Computed values

With PET-MAD-S 1.6 (machine-learned potential), we obtain for Al4Zn3La2Ag [P-4m2, #115] a shear modulus (Hill average) of 37.67 GPa, a Young's modulus (Hill average) of 97.01 GPa, an elastic constant C11 of 127.3 GPa, an elastic constant C12 of 32.83 GPa, an elastic constant C13 of 66.10 GPa and an elastic constant C33 of 101.1 GPa.
Calculations on ordered In2.5Ga0.5S4 [I-4, #82] with r²SCAN yield a density of states within about 0.4 eV of the Fermi level of 0.250 states/eV per atom.